Calculated properties

| Compound | System | Method | Workfunction [eV] |
|---|---|---|---|
| titanium carbide | (001) slab, thickness ≈ 13 Å | DFT-r2SCAN | 4.58 |
| ordered Hf₀.₅Zr₀.₅Si | (100) slab, roughly 11 angstroms thick, using the ordered phase's crystallographic axes, outermost zirconium atoms replaced by scandium | DFT-PBE | 3.56 |